Simulation summary

gold dialuminide (space group Fm3̄m, no. 225), interstitial Br atom, in equilibrium with Br₂ at 1 bar, compound phases excluded / r2SCAN+rVV10 on rescaled r2SCAN geometries (remark: not checked against measurements; the lowest interstitial has a host atom off its site, which may take a high barrier to reach; in the undisturbed crystal it would dissolve less, bind to vacancies much more strongly and perhaps move faster) / log₁₀ c_eq (dissolved Br atoms per host atom, T = 100 °C): -42.1 / log₁₀ c_eq (dissolved Br atoms per host atom, T = 400 °C): -25.0 / log₁₀ c_eq (dissolved Br atoms per host atom, T = 800 °C): -17.0
tantalum(III) nitride (space group P6̄2m, no. 189), interstitial Br atom, kick-out configuration with Br on the N site, in equilibrium with 1 bar HBr and 1 bar H₂, provided no compound precipitates / DFT (r2SCAN) (remark: not checked against measurements; the small cell strains the interstitial, raising its energy) / log₁₀ c_eq (dissolved Br atoms per host atom, T = 100 °C): -136.3 / log₁₀ c_eq (dissolved Br atoms per host atom, T = 400 °C): -78.1 / log₁₀ c_eq (dissolved Br atoms per host atom, T = 800 °C): -51.1
IrAl (space group Pm3̄m, no. 221), interstitial Br atom, in equilibrium with Br₂ at 1 bar, compound phases excluded / PBEsol on rescaled r2SCAN geometries (remark: not checked against measurements; the real crystal is probably full of vacancies, unlike this ideal one; the small cell strains the interstitial, raising its energy) / log₁₀ c_eq (dissolved Br atoms per host atom, T = 100 °C): -141.3 / log₁₀ c_eq (dissolved Br atoms per host atom, T = 400 °C): -80.2 / log₁₀ c_eq (dissolved Br atoms per host atom, T = 800 °C): -51.8
cobalt monoaluminide (space group Pm3̄m, no. 221), interstitial Br atom, in equilibrium with Br₂ at 1 bar, compound phases excluded / PBEsol on rescaled r2SCAN geometries (remark: not checked against measurements; run without spin, though r2SCAN would give the crystal moments; the small cell strains the interstitial, raising its energy) / log₁₀ c_eq (dissolved Br atoms per host atom, T = 100 °C): -129.7 / log₁₀ c_eq (dissolved Br atoms per host atom, T = 400 °C): -73.9 / log₁₀ c_eq (dissolved Br atoms per host atom, T = 800 °C): -48.0
Cu (space group Fm-3m), interstitial Br, under 1 bar each of HBr and H2, if no compound forms / DFT (r2SCAN) (remark: not checked against measurements; the small cell strains the interstitial, raising its energy) / log₁₀ c_eq (dissolved Br atoms per host atom, T = 100 °C): -86.0 / log₁₀ c_eq (dissolved Br atoms per host atom, T = 400 °C): -49.3 / log₁₀ c_eq (dissolved Br atoms per host atom, T = 800 °C): -32.2